Computed values

amorphous Al2O3 with 7.2 OH/nm², reaction W(CO)6 → W(CO)5* + CO at a full inhibitor layer of (dimethylamino)trimethylsilane (bound by SiMe3(NMe2) + H* → SiC3H9* + C2H7N; 2.7 per nm²), A = 1.11 nm² per cell | r2SCAN+rVV10 (remark: one patch of a glass that a learned potential made; the slab has a lower form) | r‡(W–O) for the reacting atoms 2.62 Å | r‡(W–C) for the reacting atoms 2.73 Å